| compound | case | functional | remark | peak cross-section of the O K-edge absorption (1st of 2 peaks) [Mb] | peak cross-section of the O K-edge absorption (2nd of 2 peaks) [Mb] |
|---|---|---|---|---|---|
| melt-quenched amorphous InGaZnO$_{4}$ (quench rate 3 K/ps) | O atom (neighbours Ga at 1.88 Å (which has 4 O), Ga at 1.90 Å (4 O), In at 2.24 Å (5 O), Zn at 2.45 Å (5 O)), defect-free, quenched sample 1, 1 eV broadening, energy scale calibrated to ZnO's measured peak | LAK with a full core hole on r²SCAN geometries | not checked against measurements; a learned potential made the glass | 1.09 | 0.44 |